{"compound": "CuC4N2H4Cl2", "space_group": "C2/m", "system": "sheet, 1 layer", "method": "r²SCAN+D3(BJ)-ATM", "cleavage energy [J/m2]": 0.29}
{"compound": "ordered Cd0.75Hg0.25Te", "space_group": "Pmm2", "system": "neutral Vac_{Te} center (next to 3 Cd and 1 Hg), 32-atom supercell, elemental reference states", "method": "r2SCAN meta-GGA", "formation energy [eV]": 1.94}
{"compound": "PuPt5", "space_group": "F-43m", "system": "Ni substituting for Pt (6-fold site), 1 in 20", "method": "DFT (PBEsol)", "remark": "not the ground state", "substitution energy [eV]": 0.03}
{"compound": "TiNbSi4(001) surface", "space_group": "C2/m", "system": "d_slab = 14.3 Å", "method": "DFT (PBEsol)", "density of states within about 0.2 eV of the Fermi level [states/eV per atom]": 0.448}
{"compound": "Ba2CN2Br2", "space_group": "C2/m", "system": "(010) surface, 11.5 Å film", "method": "DFT (PBEsol)", "surface energy [J/m2]": 0.34}
{"compound": "FePt5", "space_group": "P-62m", "method": "DFT (PBEsol)", "formation energy [eV/atom]": -0.07}
{"compound": "RuIr2Co2(0001) surface", "space_group": "R-3m", "system": "d_slab = 10.5 Å", "method": "SevenNet-0 (machine-learned potential)", "surface energy [J/m2]": 1.93}
{"compound": "MgPt7", "space_group": "Fm-3m", "system": "Fe_{Pt} center (next to 12 Pt), doped with 3.57% iron", "method": "DFT (PBEsol)", "density of states within about 0.4 eV of the Fermi level [states/eV per atom]": 0.958, "spin polarisation near the Fermi level [%]": 2.09, "net spin moment of the cell [μB]": 3.865, "largest spin moment on one atom [μB]": 3.023}
{"compound": "Fe2IrZn", "space_group": "Cmmm", "system": "neutral Ir_{Zn} center, 32-atom supercell, elemental reference states", "method": "BEEF-vdW", "remark": "doubtful: it includes the strain energy of another functional's geometry", "formation energy [eV]": 0.15}
{"compound": "V2MoMn(110) surface", "space_group": "Fm-3m", "system": "d_slab = 10.4 Å", "method": "r2SCAN meta-GGA", "work function [eV]": 4.65}
{"compound": "BaYPt2P2", "space_group": "P-3m1", "system": "neutral P_{i} center, 24-site supercell", "method": "AM05", "density of states within about 0.4 eV of the Fermi level [states/eV per atom]": 0.393}
{"compound": "Cu17In2", "space_group": "R-3m", "method": "DFT (PBEsol)", "density of states within about 0.4 eV of the Fermi level [states/eV per atom]": 0.350}
{"compound": "Ta3Mo3CN3", "space_group": "P4mm", "method": "TM", "density of states within about 0.4 eV of the Fermi level [states/eV per atom]": 0.402}
{"compound": "Ti6CoCu5", "space_group": "C2/m", "system": "(001) surface, 18.9 Å film", "method": "DFT-LDA", "remark": "doubtful: it includes the strain energy of another functional's geometry", "surface energy [J/m2]": 2.32}
{"compound": "Ca10N4SeS3", "space_group": "P1", "method": "vdW-DF3-opt2", "remark": "doubtful", "hole mass (harmonic mean over directions) [m_e]": 1.626}
{"compound": "tetragonal perovskite SrHfO3", "system": "Ti_{Sr} center, site fraction 1/8", "method": "SCAN+rVV10", "calculated widest gap near the Fermi level [eV]": 2.773, "calculated gap between filled and empty levels [eV]": 1.371, "measured": "undoped SrHfO3 (cubic perovskite, Pm-3m): band gap 6.1 eV"}
{"compound": "Hf4Co7Ge6", "space_group": "Im-3m", "system": "Ir substituting for Co (6-fold site), 1 in 14", "method": "HSEsol", "density of states within about 0.4 eV of the Fermi level [states/eV per atom]": 0.339}
{"compound": "Pb5SnSeS5", "space_group": "Pm", "method": "r2SCAN meta-GGA", "remark": "doubtful", "electron effective mass [m_e]": 0.23}
{"compound": "HfZrSeTe3", "space_group": "Cm", "system": "sheet, 2 ML", "method": "r2SCAN meta-GGA", "work function [eV]": 4.92}
{"compound": "InB4P5", "space_group": "Cm", "method": "SG4", "density of states within about 0.4 eV of the Fermi level [states/eV per atom]": 0.089}
{"compound": "LaScAs2Te2", "space_group": "Pmn2_1", "method": "r2SCAN meta-GGA", "calculated band gap [eV]": 0.41}
{"compound": "ZrAg4(001) surface", "space_group": "Immm", "system": "d_slab = 7.3 Å", "method": "SCAN+rVV10", "work function [eV]": 3.51}
{"compound": "GaAlAs2", "space_group": "P3m1", "system": "neutral Al vacancy (site 3 of 3), 36-atom cell, from the pure elements", "method": "optB88-vdW", "remark": "doubtful: it includes the strain energy of another functional's geometry", "formation energy [eV]": 3.63}
{"compound": "Mo3VSeTe7", "space_group": "P3m1", "system": "As substituting for Te (site 6 of 7), 1 in 21", "method": "PBEsol+DMFT", "largest lasting moment of a d shell in the paramagnet [μB]": 0.638, "largest instantaneous moment of a d shell [μB]": 1.956}